Computed values

At the binary-encounter-Bethe (BEB) theory on Hartree-Fock orbitals with an ωB97M-V threshold level, gaseous Sc(SH) (name: (sulfanyl)scandium) (remark: not checked against measurements; Hartree-Fock's electronic state may differ from DFT's; a ground state's spin is unsure; spin-contaminated) shows an electron-impact ionization rate coefficient (Maxwellian electrons, kT = 2 eV) of 1.8e-15 m³/s, an electron-impact ionization rate coefficient (Maxwellian electrons, kT = 3 eV) of 7.9e-15 m³/s, an electron-impact ionization rate coefficient (Maxwellian electrons, kT = 5 eV) of 3e-14 m³/s and an electron-impact ionization rate coefficient (Maxwellian electrons, kT = 10 eV) of 1e-13 m³/s.
According to binary-encounter-Bethe (BEB) theory on Hartree-Fock orbitals with an ωB97M-V threshold, gaseous ZrCpCl3 (name: trichloro(cyclopentadienyl)zirconium) (remark: not checked against measurements; Hartree-Fock's electronic state may differ from DFT's) has an electron-impact ionization rate coefficient (Maxwellian electrons, kT = 2 eV) of 4.6e-16 m³/s, an electron-impact ionization rate coefficient (Maxwellian electrons, kT = 3 eV) of 4.1e-15 m³/s, an electron-impact ionization rate coefficient (Maxwellian electrons, kT = 5 eV) of 2.8e-14 m³/s and an electron-impact ionization rate coefficient (Maxwellian electrons, kT = 10 eV) of 1.5e-13 m³/s.
At the binary-encounter-Bethe (BEB) theory on Hartree-Fock orbitals with an ωB97M-V threshold level, gaseous iPrCpH (name: 1-isopropylcyclopentadiene) (remark: not checked against measurements) shows an electron-impact ionization rate coefficient (Maxwellian electrons, kT = 2 eV) of 6.3e-16 m³/s, an electron-impact ionization rate coefficient (Maxwellian electrons, kT = 3 eV) of 4.2e-15 m³/s, an electron-impact ionization rate coefficient (Maxwellian electrons, kT = 5 eV) of 2.5e-14 m³/s and an electron-impact ionization rate coefficient (Maxwellian electrons, kT = 10 eV) of 1.3e-13 m³/s.
According to binary-encounter-Bethe (BEB) theory on Hartree-Fock orbitals with an ωB97M-V threshold, gaseous Ru(CO)3 (name: tricarbonylruthenium) (remark: not checked against measurements; Hartree-Fock's electronic state may differ from DFT's) has an electron-impact ionization rate coefficient (Maxwellian electrons, kT = 2 eV) of 5.5e-16 m³/s, an electron-impact ionization rate coefficient (Maxwellian electrons, kT = 3 eV) of 3.4e-15 m³/s, an electron-impact ionization rate coefficient (Maxwellian electrons, kT = 5 eV) of 1.8e-14 m³/s and an electron-impact ionization rate coefficient (Maxwellian electrons, kT = 10 eV) of 8.7e-14 m³/s.
According to binary-encounter-Bethe (BEB) theory on Hartree-Fock orbitals with an ωB97M-V threshold, gaseous C6F12O (name: perfluoro(2-methyl-3-pentanone)) (remark: not checked against measurements) has an electron-impact ionization rate coefficient (Maxwellian electrons, kT = 2 eV) of 3.4e-17 m³/s, an electron-impact ionization rate coefficient (Maxwellian electrons, kT = 3 eV) of 4.8e-16 m³/s, an electron-impact ionization rate coefficient (Maxwellian electrons, kT = 5 eV) of 6e-15 m³/s and an electron-impact ionization rate coefficient (Maxwellian electrons, kT = 10 eV) of 5.9e-14 m³/s.
According to binary-encounter-Bethe (BEB) theory on Hartree-Fock orbitals with an ωB97M-V threshold, gaseous Ta(NtBu)(NH2) (name: amido(tert-butylimido)tantalum) (remark: not checked against measurements; Hartree-Fock's electronic state may differ from DFT's) has an electron-impact ionization rate coefficient (Maxwellian electrons, kT = 2 eV) of 2e-15 m³/s, an electron-impact ionization rate coefficient (Maxwellian electrons, kT = 3 eV) of 9.1e-15 m³/s, an electron-impact ionization rate coefficient (Maxwellian electrons, kT = 5 eV) of 4e-14 m³/s and an electron-impact ionization rate coefficient (Maxwellian electrons, kT = 10 eV) of 1.7e-13 m³/s.
At the binary-encounter-Bethe (BEB) theory on Hartree-Fock orbitals with an ωB97M-V threshold level, gaseous Ga(iPr)2 (name: diisopropylgallium) (remark: not checked against measurements) shows an electron-impact ionization rate coefficient (Maxwellian electrons, kT = 2 eV) of 1e-15 m³/s, an electron-impact ionization rate coefficient (Maxwellian electrons, kT = 3 eV) of 5.7e-15 m³/s, an electron-impact ionization rate coefficient (Maxwellian electrons, kT = 5 eV) of 3e-14 m³/s and an electron-impact ionization rate coefficient (Maxwellian electrons, kT = 10 eV) of 1.4e-13 m³/s.
According to binary-encounter-Bethe (BEB) theory on Hartree-Fock orbitals with an ωB97M-V threshold, gaseous Zn(OH)(acac) (name: (acetylacetonato)(hydroxo)zinc) (remark: not checked against measurements) has an electron-impact ionization rate coefficient (Maxwellian electrons, kT = 2 eV) of 3e-16 m³/s, an electron-impact ionization rate coefficient (Maxwellian electrons, kT = 3 eV) of 2.4e-15 m³/s, an electron-impact ionization rate coefficient (Maxwellian electrons, kT = 5 eV) of 1.7e-14 m³/s and an electron-impact ionization rate coefficient (Maxwellian electrons, kT = 10 eV) of 9.8e-14 m³/s.
According to binary-encounter-Bethe (BEB) theory on Hartree-Fock orbitals with an ωB97M-V threshold, gaseous GeF4(OH2) (name: aquatetrafluorogermanium) (remark: not checked against measurements) has an electron-impact ionization rate coefficient (Maxwellian electrons, kT = 2 eV) of 1.1e-17 m³/s, an electron-impact ionization rate coefficient (Maxwellian electrons, kT = 3 eV) of 2.3e-16 m³/s, an electron-impact ionization rate coefficient (Maxwellian electrons, kT = 5 eV) of 3.1e-15 m³/s and an electron-impact ionization rate coefficient (Maxwellian electrons, kT = 10 eV) of 2.9e-14 m³/s.
At the binary-encounter-Bethe (BEB) theory on Hartree-Fock orbitals with an ωB97M-V threshold level, gaseous InMe2(NHMe) (name: dimethyl(methylamido)indium) (remark: not checked against measurements) shows an electron-impact ionization rate coefficient (Maxwellian electrons, kT = 2 eV) of 6.2e-16 m³/s, an electron-impact ionization rate coefficient (Maxwellian electrons, kT = 3 eV) of 4e-15 m³/s, an electron-impact ionization rate coefficient (Maxwellian electrons, kT = 5 eV) of 2.3e-14 m³/s and an electron-impact ionization rate coefficient (Maxwellian electrons, kT = 10 eV) of 1.1e-13 m³/s.
According to binary-encounter-Bethe (BEB) theory on Hartree-Fock orbitals with an ωB97M-V threshold, gaseous Ge(NMe2) (name: (dimethylamido)germanium) (remark: not checked against measurements) has an electron-impact ionization rate coefficient (Maxwellian electrons, kT = 2 eV) of 1.3e-15 m³/s, an electron-impact ionization rate coefficient (Maxwellian electrons, kT = 3 eV) of 6.1e-15 m³/s, an electron-impact ionization rate coefficient (Maxwellian electrons, kT = 5 eV) of 2.6e-14 m³/s and an electron-impact ionization rate coefficient (Maxwellian electrons, kT = 10 eV) of 1e-13 m³/s.
According to binary-encounter-Bethe (BEB) theory on Hartree-Fock orbitals with an ωB97M-V threshold, gaseous GeHEt2 (name: diethylhydridogermanium) (remark: not checked against measurements) has an electron-impact ionization rate coefficient (Maxwellian electrons, kT = 2 eV) of 6.8e-16 m³/s, an electron-impact ionization rate coefficient (Maxwellian electrons, kT = 3 eV) of 4.1e-15 m³/s, an electron-impact ionization rate coefficient (Maxwellian electrons, kT = 5 eV) of 2.3e-14 m³/s and an electron-impact ionization rate coefficient (Maxwellian electrons, kT = 10 eV) of 1.1e-13 m³/s.
According to binary-encounter-Bethe (BEB) theory on Hartree-Fock orbitals with an ωB97M-V threshold, gaseous V(OMe)4 (name: tetramethoxovanadium) (remark: not checked against measurements; Hartree-Fock's electronic state may differ from DFT's) has an electron-impact ionization rate coefficient (Maxwellian electrons, kT = 2 eV) of 4.9e-16 m³/s, an electron-impact ionization rate coefficient (Maxwellian electrons, kT = 3 eV) of 3.4e-15 m³/s, an electron-impact ionization rate coefficient (Maxwellian electrons, kT = 5 eV) of 2.2e-14 m³/s and an electron-impact ionization rate coefficient (Maxwellian electrons, kT = 10 eV) of 1.2e-13 m³/s.
At the binary-encounter-Bethe (BEB) theory on Hartree-Fock orbitals with an ωB97M-V threshold level, gaseous OSiMe3 (name: trimethylsiloxyl radical) (remark: not checked against measurements) shows an electron-impact ionization rate coefficient (Maxwellian electrons, kT = 2 eV) of 1.4e-16 m³/s, an electron-impact ionization rate coefficient (Maxwellian electrons, kT = 3 eV) of 1.5e-15 m³/s, an electron-impact ionization rate coefficient (Maxwellian electrons, kT = 5 eV) of 1.2e-14 m³/s and an electron-impact ionization rate coefficient (Maxwellian electrons, kT = 10 eV) of 7.6e-14 m³/s.
According to binary-encounter-Bethe (BEB) theory on Hartree-Fock orbitals with an ωB97M-V threshold, gaseous RhBr(CO) (name: bromo(carbonyl)rhodium) (remark: not checked against measurements; Hartree-Fock's electronic state may differ from DFT's) has an electron-impact ionization rate coefficient (Maxwellian electrons, kT = 2 eV) of 5.9e-16 m³/s, an electron-impact ionization rate coefficient (Maxwellian electrons, kT = 3 eV) of 3.9e-15 m³/s, an electron-impact ionization rate coefficient (Maxwellian electrons, kT = 5 eV) of 2.1e-14 m³/s and an electron-impact ionization rate coefficient (Maxwellian electrons, kT = 10 eV) of 9.5e-14 m³/s.
According to binary-encounter-Bethe (BEB) theory on Hartree-Fock orbitals with an ωB97M-V threshold, gaseous AlF3(NCMe) (name: (acetonitrile)trifluoroaluminium) (remark: not checked against measurements; its ionization threshold is unsure) has an electron-impact ionization rate coefficient (Maxwellian electrons, kT = 2 eV) of 4.1e-17 m³/s, an electron-impact ionization rate coefficient (Maxwellian electrons, kT = 3 eV) of 5.9e-16 m³/s, an electron-impact ionization rate coefficient (Maxwellian electrons, kT = 5 eV) of 6.2e-15 m³/s and an electron-impact ionization rate coefficient (Maxwellian electrons, kT = 10 eV) of 4.7e-14 m³/s.